Hf1 Mg15 [P-6m2, No. 187]; r²SCAN; interband ε2 (3 eV): 5.8; interband ε2 (5 eV): 1.2
In1 Sc1 Y2 [P4/mmm, No. 123]; r²SCAN; interband ε2 (3 eV): 7.6; interband ε2 (5 eV): 6.8
MgIrGa3 [P21/m]; r²SCAN; interband ε2 (3 eV): 17; interband ε2 (5 eV): 9.1
In1 Ni2 Sm2 [Cmmm, No. 65]; r²SCAN; interband ε2 (0.5 eV): 61; interband ε2 (0.75 eV): 49; interband ε2 (1 eV): 31; interband ε2 (1.25 eV): 27; interband ε2 (1.5 eV): 23; interband ε2 (2 eV): 18
C1 Hf1 Ta1 [P3m1, No. 156]; r²SCAN; interband ε2 (3 eV): 13; interband ε2 (5 eV): 9.4
YPd2In2 [P21/m]; r²SCAN; interband ε2 (3 eV): 13; interband ε2 (5 eV): 6.8
Au1 Ca2 Ge4 Zn3 [P-4m2, No. 115]; r²SCAN; interband ε2 (3 eV): 18; interband ε2 (5 eV): 7.0
Co2 Rh1 Zr6 [Immm, No. 71]; r²SCAN; interband ε2 (0.5 eV): 65; interband ε2 (0.75 eV): 57; interband ε2 (1 eV): 45; interband ε2 (1.25 eV): 41; interband ε2 (1.5 eV): 35; interband ε2 (2 eV): 26